crystal & symmetry & system & functional & remark & result \\
\hline
ZrInSn2 & P4/mmm & (110) surface, 8.2 Å film & DFT-PBEsol & - & surface energy 0.78 J/m² \\
CrMo$_{3}$C$_{2}$N$_{2}$ & P3m1 & (11-20) facet, 7.0 Å slab & DFT (LDA) & - & density of states within about 0.2 eV of the Fermi level 0.696 states/eV per atom; largest spin moment on one atom 0.000 μB \\
WPt$_{14}$Pd & P4/mmm & - & PBEsol+DMFT & - & largest lasting moment of a d shell in the paramagnet 0.065 μB; largest instantaneous moment of a d shell 0.748 μB \\
MgCd$_{3}$Se$_{4}$ & P-43m & - & DFT-r2SCAN & - & mean electron mass 0.14 electron masses \\
RbCrVCl6 & P312 & (11-20) surface, 12.4 Å film & r²SCAN+rVV10 & doubtful: it includes the strain energy of another functional's geometry & surface energy 0.41 J/m² \\
InNbO$_{3}$ & - & point defect $\mathrm{V_{In}}$[0] in a sheet, 30-atom supercell & DFT-PBEsol & - & net spin moment of the cell 1 μB \\
Ti$_{5}$Ga$_{2}$N$_{3}$ & R-3m & point defect $\mathrm{Hf_{Ti}}$ (site 1 of 3), 20% Hf-doped & LAK & - & density of states within about 0.4 eV of the Fermi level 0.422 states/eV per atom \\
ScHfPt & Pnma & point defect $\mathrm{O_{i}}$[0], 24-atom simulation cell, with respect to the elemental phases & DFT-HSE06 & doubtful: it includes the strain energy of another functional's geometry & defect formation energy -3.35 eV \\
Ru$_{3}$Co$_{3}$Cu$_{2}$ & Pmm2 & - & DFT-PBEsol & - & lattice constant a 4.147 Å; lattice constant b 5.110 Å; lattice constant c 4.473 Å; density 10.63 g/cm³; mean distance to the nearest neighbour 2.500 Å; mean distance from Cu to its 12 nearest neighbours 2.559 Å \\
HfTa2C2 & Immm & - & DFT-PBEsol & - & energy of formation -0.75 eV per atom \\
Sc$_{3}$AgAl$_{3}$Ge$_{2}$ & P31m & point defect $\mathrm{V_{Al}}$[0], 27-atom simulation cell, with respect to the elemental phases & SOGGA & - & defect formation energy 1.08 eV \\
1T'-tantalum ditelluride & C2/m & point defect $\mathrm{La_{Ta}}$ (site 1 of 2), 1 of 9 replaced & TM & doubtful: it includes the strain energy of another functional's geometry & substitution energy -0.16 eV \\
Ag8Cu & P-1 & - & DFT-PBEsol & - & bulk modulus 123 GPa \\
CaAuZnGa$_{2}$ & Imm2 & point defect $\mathrm{Au_{Ga}}$[0] (4-fold site), 25-atom simulation cell, with respect to the elemental phases & WC & doubtful: it includes the strain energy of another functional's geometry & defect formation energy 0.03 eV \\
Ba$_{2}$Ta$_{2}$O$_{7}$ & C2/m & (110) facet, 18.6 Å slab & DFT-HSE06 & - & mean distance to the nearest neighbour 1.981 Å; distance between the film's outermost nuclei 17.33 Å; shortest distance between two atoms 1.814 Å \\
ZrTiTe4 & P2/m & Bi substituting for Te (next to 1 Ti and 2 Zr), 1 in 16 & HSE06+D3(BJ) & - & density of states within about 0.4 eV of the Fermi level 0.264 states/eV per atom \\
Pd$_{8}$Sn & I4/mmm & - & DFT-PBEsol & - & bulk modulus 195 GPa \\
In2PSb & P-1 & Ge substituting for P (6-fold site), 1 in 9 & DFT-PBEsol & - & density of states within about 0.4 eV of the Fermi level 0.336 states/eV per atom \\
YPdSn & P31m & - & v2-sregTM & - & density of states within about 0.4 eV of the Fermi level 0.417 states/eV per atom \\
Ca$_{2}$Ir$_{2}$In & - & (100)-oriented film, about 10 Å thick, orientation given in the ordered crystal's axes, with strontium in place of the outermost calcium & DFT (LDA) & - & density of states within about 0.2 eV of the Fermi level 0.509 states/eV per atom \\
K$_{2}$Pt & Fm-3m & (111) facet, 8.6 Å slab & vdW-DF3-opt1 & doubtful: it includes the strain energy of another functional's geometry & surface energy 0.24 J/m² \\
Ba$_{3}$Sc$_{2}$Bi$_{4}$ & C2/m & (010) facet, 9.9 Å slab & HISS & - & electron affinity 3.08 eV \\
Sc$_{8}$Ru$_{2}$ZnCu & I4/mmm & - & r²SCAN-L & - & theoretical band gap 0.00 eV \\
L21 ZrCu$_{2}$In & - & (110) facet, 9.0 Å slab & DFT-HSE06 & - & work function 4.54 eV \\